At the r2SCAN+rVV10 level, P6/mmm AlB2(0001) on P-4m2 Si3Ge(112) [diamond structure (110)] shows a d_min (film–substrate) of 2.03 angstrom and an interface dipole potential of 1.23 eV.
At the r2SCAN+rVV10 with HSE06 band edges level, the orthorhombic SrCaSi(001)/cubic InP(111)B heterojunction shows a valence band offset ΔEv (positive if lower in InP) of 0.756 eV and a conduction band offset ΔEc (positive if lower in InP) of 0.215 eV.
At the r2SCAN+rVV10 with HSE06 band edges level, the cubic Cs2SnCl6(100)/tetragonal Ca4Sb2O(001) heterojunction shows a valence band offset ΔEv (positive if lower in Ca4Sb2O) of -3.53 eV and a conduction band offset ΔEc (positive if lower in Ca4Sb2O) of -0.977 eV.
According to r2SCAN+rVV10, fcc Al(111) grown on rhombohedral Bi2GeTe4(0001) (remark: this method failed a lab check: work of separation) has a work of separation (WoS) of 0.484 J m⁻².
At the r2SCAN+rVV10 level, hexagonal NbSe2(0001) grown on tetragonal ZnP2(001) (remark: this method failed a lab check: work of separation) shows a work of separation (WoS) of 0.465 J m⁻².
At the r2SCAN+rVV10 with HSE06 band edges level, the tetragonal SmSF(001)/cubic SnTe(100) heterojunction (remark: 4f levels left out) shows a valence band offset ΔEv (positive if lower in SnTe) of -2.59 eV and a conduction band offset ΔEc (positive if lower in SnTe) of -0.806 eV.
At the r2SCAN+rVV10 with HSE06 band edges level, P213 ZrOS(110) on F-43m GaAs(110) shows a valence band offset ΔEv (positive if lower in GaAs) of -2.03 eV and a conduction band offset ΔEc (positive if lower in GaAs) of 0.143 eV.
According to r2SCAN+rVV10 with HSE06 band edges, the monoclinic ZrSe3(001)/trigonal BaSb2O6(10-11) heterojunction has a valence band offset ΔEv (positive if lower in BaSb2O6) of 2.30 eV and a conduction band offset ΔEc (positive if lower in BaSb2O6) of -1.62 eV.
According to r2SCAN+rVV10 with HSE06 band edges, the trigonal Rb2PtC2(10-10)/cubic InP(100) heterojunction has a valence band offset ΔEv (positive if lower in InP) of 1.27 eV and a conduction band offset ΔEc (positive if lower in InP) of 1.38 eV.
According to r2SCAN+rVV10, P4/nmm CuMnAs(001) on Pnma Ni2Si(001) has a work of separation (WoS) of 3.57 J m⁻², a d_min (film–substrate) of 2.28 angstrom and a contact potential difference V_CPD of 0.179 eV.
According to r2SCAN+rVV10, chalcopyrite Ga0.5Al0.5As has a K0 of 76 GPa.
At the r2SCAN+rVV10 with HSE06 band edges level, the L12 NbRh3(110)/cubic Y2O3(110) contact (remark: this method failed a lab check: a barrier's change between two metals on one substrate) shows an Ec − EF at the interface of 1.55 eV and an EF − Ev at the interface of 4.13 eV.